Task: estimate the PET-OMat-S (machine-learned potential) result for CuAg2TaSe4 (P-42m).
Answer: average volume per atom 28.0 Å^3/atom